First-principles data

| Crystal | Space group | System | Functional | Remark | Result | experimental value |
|---|---|---|---|---|---|---|
| Cu2CoScO5 | Pna21 | - | r²SCAN+U | - | largest atomic moment 1.79 μB; magnetisation 0.00 T | - |
| La2ScN3 | P63/mmc | - | DFT-r2SCAN | - | volume 19.2 Å³/atom | - |
| Ba3NiPd5 | P-3m1 | compare: mixture | LDA against the same mixture relaxed again | - | energy in LDA above the mixture of its competing phases 15 meV per atom | - |
| Ni2MnTe6 | P-31m | double counting: fixed, bands: r2scan, kelvin: 600 | r²SCAN+DMFT at 600 K with a fixed double counting, paramagnetic | - | paramagnet's gap by DMFT 0.0 eV; lasting local moment by DMFT 3.02 μB; instantaneous local moment by DMFT 3.28 μB | - |
| K2Ba2GaGe2 | Cmcm | - | DFT-r2SCAN | - | net magnetic moment 0.00 μB/atom | - |
| CdF2 | P42/mnm | - | DFT-r2SCAN | - | relative energy of the fluorite form -47 meV per atom | - |
| MgPd6Ga8 | R-3 | - | DFT-r2SCAN | - | density 8.27 g/cm³; energy above competing phases 3 meV/atom; cohesive energy 3.84 eV/atom; states at Fermi level 0.24 per eV per atom | - |
| Co2Pd3CuZn6 | P-3m1 | (01-14) surface | DFT-PBEsol | - | work function 4.76 eV | - |
| NiSi5 | P-3m1 | - | DFT-r2SCAN | - | formation energy -0.13 eV/atom | - |
| SrAlSbO4 | P-1 | - | DFT-r2SCAN | - | calculated band gap 2.04 eV | - |
| Sc2Mn5 | P-1 | - | DFT-r2SCAN | - | formation energy -0.08 eV/atom | - |
| MgSb5 | P-3m1 | - | r²SCAN+rVV10 | - | volume 29.9 Å³/atom | - |
| BaSr3Fe6O12Te2 | C2/m | - | DFT-r2SCAN | - | volume 20.0 Å³/atom | - |
| hexagonal V5Si3 | - | - | DFT-PBEsol | - | calculated band gap 0.00 eV | V5Si3 (I4/mcm): band gap 0 eV (metallic, no gap) |
| Ni2GaSiS4 | I-4 | double counting: fixed, bands: pbesol, kelvin: 600 | PBEsol+DMFT at 600 K with a fixed double counting, paramagnetic | - | paramagnet's gap by DMFT 0.0 eV; mass enhancement by DMFT 2.54; electronic heat capacity coefficient γ by DMFT, per formula unit 66.4 mJ/(mol K²); paramagnet's largest lasting local moment along one axis by DMFT 0.50 μB; largest instantaneous local moment along one axis by DMFT 0.98 μB | - |
| CsNa7S20 | P21/c | - | DFT-HSE06 | - | calculated least direct gap 2.85 eV; density 2.15 g/cm³; energy above competing phases 7 meV/atom | - |
| Fe2Pd3CuAl6 | P4/mmm | - | DFT-r2SCAN | - | net magnetic moment 0.00 μB/atom | - |
| La4YTi4N10 | I4/mmm | - | the RPA on formation and cohesion (on r²SCAN's orbitals) | from hcp Ti | formation energy by the RPA -1.52 eV per atom | - |
| CaZrWN4 | Pnma | - | DFT-r2SCAN | - | volume 14.9 Å³/atom | - |
| KAuO2 | Pmmm | - | r²SCAN, harmonic | - | lowest optical phonon at Γ (negative if imaginary) by r2SCAN 89 cm⁻¹; highest phonon at Γ without the LO shift by r2SCAN 582 cm⁻¹; lowest phonon among the waves that double the cell (negative if imaginary) by r2SCAN 28 cm⁻¹; most imaginary phonon (negative, or 0 if there is none) by r2SCAN 0 cm⁻¹; top of the phonon spectrum by r2SCAN 676 cm⁻¹; mean phonon frequency by r2SCAN 287 cm⁻¹ | - |
| CaBe5P4 | P2/m | - | DFT-HSE06 | - | calculated band gap 1.13 eV | - |
| Cr2SiO4 | Fddd | - | a test of r²SCAN's magnetic order (no splitting calculated) | not an altermagnet | mean altermagnetic splitting in HSE06 0.000 eV | - |
| Sr2RuO5 | C2 | - | DFT-r2SCAN | - | net magnetic moment 0.00 μB/atom | - |
| Th2Mn3Al | R-3m | - | DFT-r2SCAN | - | formation energy -0.16 eV/atom | - |